formula & space group & method & maximum absolute local magnetic moment on Tc (atomic-sphere integration) [μ_B] \\
\hline
Tc$_2$Cs$_5$N$_6$ & C2/c, #15 & HSE06 & 0.18 \\